Simulation summary

r²SCAN predicts that an O atom (bonded to 3 Ga; 2.77 Å from the defect) at an O vacancy holding one H (charge +1; as H on metal; the missing O was bonded to 3 Ga; nearest metals Ga at 1.9 Å, Ga at 2.0 Å, Ga at 2.1 Å, Ga at 3.0 Å and Ga at 3.5 Å) in amorphous oxide of Ga and Zn in the atomic ratio 5:1 (remark: such values missed their lab check; a learned potential made the glass) has a ¹⁷O quadrupolar coupling constant C_Q of 5.15 MHz and a ηQ of 0.19. G0W0@ωB97X-D3(BJ)//ωB97X-D3(BJ) predicts that gaseous SiF(NMe2)2 (name: bis(dimethylamido)fluorosilicon) (remark: not checked against measurements) has a binding energy of occupied level 7, counted from the highest, with levels of like energy grouped of 13.6 eV, a binding energy of occupied level 8, counted from the highest, with levels of like energy grouped of 14.0 eV, a binding energy of occupied level 9, counted from the highest, with levels of like energy grouped of 14.6 eV, a binding energy of occupied level 10, counted from the highest, with levels of like energy grouped of 15.0 eV, a binding energy of occupied level 11, counted from the highest, with levels of like energy grouped of 15.2 eV and a binding energy of occupied level 12, counted from the highest, with levels of like energy grouped of 15.5 eV. r²SCAN-D4//ωB97X-D3(BJ) gives the ligand redistribution SiH2ClCH3(g) + SiH4(g) → SiH3Cl(g) + SiH3CH3(g) (remark: not checked against measurements) a Δ‡H at 298 K (singlet PES, referenced to separated reactants) of 256.0 kJ mol⁻¹. ωB97M(2) with measured sublimation enthalpies predicts that the reaction CoCp(CO)2(g) + 1/2 CH3CH(CH3)OH(g) → Co(s) + CpH(g) + 1/2 CH3C(CH3)O(g) + 2 CO(g) (remark: the same calculation in ωB97M-V missed its lab check) has a reaction enthalpy at 298 K of 3.27 eV. r²SCAN+rVV10 predicts that an O vacancy near the a-SiO2/monolayer-MoS2 interface (site in the amorphous SiO2 film, 4.0 Å off interface 2, CN = 2 (Si)) (remark: one site in one model; one charge is only metastable; the same calculation in HSE06 missed its lab check) has an energy separation from the monolayer MoS2 VBM up to the (+2/+1) transition level of -0.49 eV, an energy separation from the monolayer MoS2 VBM up to the (+2/0) transition level of -0.61 eV and an energy separation from the monolayer MoS2 VBM up to the (+1/0) transition level of -0.74 eV. PBEsol on rescaled r²SCAN geometries gives an extra O atom in amorphous Ta39Al14N47 (in one cell, at the most stable site, with nearby atoms Al 1.78, Al 1.81, Ta 2.18, Ta 2.29 Å away, without zero-point energy) (remark: not checked against measurements; a most stable site has a host atom moved to another place, and a lower one may have been missed; a learned potential made the glass) a solution energy E_sol at the lowest-energy site (per atom, referenced to triplet O2 gas) of -4.51 eV. HISS gives a Ba_{Hf}-F_{O} pair in baddeleyite-type hafnium(IV) oxide (O site, CN = 3 (Hf), d_avg = 2.08 Å, M = 1 μB (q = 0), 0 μB (q = -1)) (remark: one charge is never the lowest (negative U)) a mass-weighted atomic displacement between the relaxed 0 and -1 charge states of 4.95 amu^½ Å and a largest atomic displacement between the 0 and -1 charge states of 0.30 Å. r²SCAN predicts that Al3Sc (scandium trialuminide) (Pm-3m) (L1₂, sheared along [-1-12] on (111), normal and other shear stresses relaxed) (remark: past the first instability in r2SCAN) has a relative volume change at 21% shear strain of 3.6 %, a relative volume change at 24.5% shear strain of 4.7 %, a relative volume change at 28% shear strain of 5.8 %, a relative volume change at 31.5% shear strain of 6.9 % and a relative volume change at 35% shear strain of 8.2 %. RPBE//rev-vdW-DF2 gives IrF6 adsorbed on Si-terminated IrSi(011) (b < a < c) precovered with 5.1 F nm⁻² (simulation cell of 1.57 nm² in the surface plane) (remark: the same calculation in rev-vdW-DF2 missed its lab check on clean surfaces; an adsorbed state may be short-lived) an energy of adsorption (negative = exothermic) of -0.12 eV. r²SCAN ΔSCF on r²SCAN+rVV10 geometries predicts that an O atom (in C3H8AlO2; bonded to H and Al; accepting an H bond from O) of the adsorbed product of the step O-AlMe(OiPr)* + H2O → O-Al(OH)(OiPr)* + CH4 (earlier: AlMe2(OiPr) monomer binds at O-H and loses Me as CH4) on hydroxylated hexagonal La2O3(0001), with 10.0 OH per nm² (coverage 0.83 per nm²) (remark: not checked against measurements; one of several forms of this termination; the surface is metastable, as it has a lower form; the product may have lower forms) has an initial-state O 1s chemical shift referenced to O bonded to 2 H atoms in the free H2O molecule of -1.71 eV. harmonic transition-state theory on rev-vdW-DF2 predicts that the reaction Si2H6* → 2 SiH3* on Co/Si-terminated CoSi(100) precovered with 1.3 iPr-amd per nm² (1.56 nm² cell, iPr-amd: N,N'-diisopropylacetamidinate) (remark: this method missed its lab check on clean surfaces' barriers; the barrier may be too high, as the path starts above the reactants' lowest state) has a log10 of the reverse rate constant in s⁻¹ at 300 °C, per site at unit coverages of -2.5 and a log10 of the reactive sticking coefficient at 300 °C, neglecting site blocking by the layer of 0.0. PBEsol + Landauer transport gives hcp ruthenium(0001) / CsCl-structured OsAl(110) (bottom-to-top order, commensurate at 10:5 surface unit cells, ≤2.4% strain, close-packed directions aligned) (remark: the same calculation in r2SCAN missed its lab check on sharp joins of pure metals; an idealized interface) an ASR (area-specific resistance) of 1.01 fΩ m², a 1 − T̄ for electrons incident from the lower Ru (T̄ = mean transmission probability) of 64.1 %, a mean electron reflection probability for incidence from the upper OsAl of 56.5 % and a Landauer G/A of 0.5976 ×10¹⁵ S/m².